First-principles data

clean (001)-oriented monoclinic HfO2 surface, surface Hf atom (bonded to 4 O, and to 2 O of the adsorbate; 0.8 Å below the adsorbate-free surface's top heavy atom) beside reacted acetylacetone (enol) (split into C5H7O2 (on Hf) and H (on O)), adsorption density 0.95 nm⁻² by HSE06 ΔSCF on r²SCAN+rVV10 geometries (remark: its lab check passed, but had no case like this; the surface is metastable, as it has a lower form; other products may be lower; less sure for a transition metal in a compound) -> core-level Hf 4f7/2 binding-energy shift (relative to the substrate's own line) 0.00 eV